{"compound": "CSiO4", "space_group": "Imm2", "system": "at 7.5 GPa", "method": "LDA", "hole effective mass m_h* harmonically averaged over directions [m_e]": 1.502}
{"compound": "Ge4S2SeTe", "space_group": "Pm", "method": "rev-vdW-DF2", "hole effective mass m_h* harmonically averaged over directions [m_e]": 0.537}
{"compound": "α-gallium phosphate", "system": "+3.6% biaxial strain in the (0001) plane", "method": "LDA", "remark": "doubtful", "hole effective mass m_h* harmonically averaged over directions [m_e]": 5.189}
{"compound": "Ti2PbSrO6", "space_group": "P4/mmm", "system": "+1.5% biaxial strain in the (001) plane", "method": "PBEsol", "remark": "doubtful", "hole effective mass m_h* harmonically averaged over directions [m_e]": 1.645}
{"compound": "zinc-blende BP", "space_group": "F-43m", "method": "PBE", "hole effective mass m_h* harmonically averaged over directions [m_e]": 0.282}
{"compound": "In2Sc2YN5", "space_group": "Imm2", "system": "+2% biaxial strain in the (001) plane", "method": "PBEsol", "hole effective mass m_h* harmonically averaged over directions [m_e]": 0.296}
{"compound": "B2 potassium iodide", "system": "+2.4% biaxial strain in the (110) plane", "method": "PBEsol", "hole effective mass m_h* harmonically averaged over directions [m_e]": 0.794, "energy relative to the unstrained structure [meV/atom]": 3.027, "mean in-plane normal stress in the tension-positive convention [GPa]": 0.513}
{"compound": "ZrHfSi2S8", "space_group": "I-4m2", "method": "PBE", "hole effective mass m_h* harmonically averaged over directions [m_e]": 1.015}
{"compound": "antifluorite potassium telluride", "system": "+6.75% shear strain between [001] and [110]", "method": "AM05", "remark": "doubtful", "hole effective mass m_h* harmonically averaged over directions [m_e]": 2.362}
{"compound": "Ge2Si3", "space_group": "R3m", "system": "+1% biaxial strain in the (0001) plane", "method": "PBEsol", "hole effective mass m_h* harmonically averaged over directions [m_e]": 0.146, "energy relative to the unstrained structure [meV/atom]": 2.583, "mean in-plane normal stress in the tension-positive convention [GPa]": 1.966}
{"compound": "AlGa3O6", "space_group": "Cm", "system": "+1% biaxial strain in the (100) plane", "method": "GLLB-SC", "remark": "doubtful", "hole effective mass m_h* harmonically averaged over directions [m_e]": 4.091}
{"compound": "W3MoO12", "space_group": "Pmm2", "method": "PBEsol", "remark": "doubtful", "hole effective mass m_h* harmonically averaged over directions [m_e]": 1.645}
{"compound": "Pb4S2SeTe", "space_group": "P2/m", "system": "-0.5% biaxial strain in the (001) plane", "method": "PBE", "remark": "doubtful: the gap is so narrow that the bands may be inverted", "hole effective mass m_h* harmonically averaged over directions [m_e]": 0.129}
{"compound": "GaAl2N3", "space_group": "C222", "method": "LDA", "hole effective mass m_h* harmonically averaged over directions [m_e]": 0.614}
{"compound": "geikielite (magnesium titanate)", "method": "PBEsol", "remark": "doubtful", "hole effective mass m_h* harmonically averaged over directions [m_e]": 2.356}
{"compound": "Hg6CdCaS8", "space_group": "P-42m", "method": "PBE", "remark": "doubtful: the gap is so narrow that the bands may be inverted", "hole effective mass m_h* harmonically averaged over directions [m_e]": 0.129}
{"compound": "Ga3InO6", "space_group": "Cm", "system": "-2% biaxial strain in the (010) plane", "method": "LDA", "remark": "doubtful", "hole effective mass m_h* harmonically averaged over directions [m_e]": 1.322}
{"compound": "Ge5SiN8", "space_group": "Pm", "method": "PBE", "remark": "doubtful", "hole effective mass m_h* harmonically averaged over directions [m_e]": 8.594}
{"compound": "GaYSrO4", "space_group": "I4mm", "method": "PBE", "hole effective mass m_h* harmonically averaged over directions [m_e]": 1.587}
{"compound": "K2CuClBr2", "space_group": "P3m1", "method": "PBE", "hole effective mass m_h* harmonically averaged over directions [m_e]": 2.231}
{"compound": "TiHfSr2O6", "space_group": "Pmm2", "method": "LDA+U", "remark": "doubtful", "hole effective mass m_h* harmonically averaged over directions [m_e]": 1.253}
{"compound": "Zr4S7Se", "space_group": "Pm", "method": "PBE+D3(BJ)", "hole effective mass m_h* harmonically averaged over directions [m_e]": 0.340}
{"compound": "CdPt3O6", "space_group": "Cmmm", "method": "rSCAN", "remark": "doubtful", "hole effective mass m_h* harmonically averaged over directions [m_e]": 0.997}
{"compound": "ScGe2SbTe5", "space_group": "P3m1", "system": "+1.2% biaxial strain in the (0001) plane", "method": "rev-vdW-DF2", "hole effective mass m_h* harmonically averaged over directions [m_e]": 0.128, "energy relative to the unstrained structure [meV/atom]": 1.995, "mean in-plane normal stress in the tension-positive convention [GPa]": 0.931}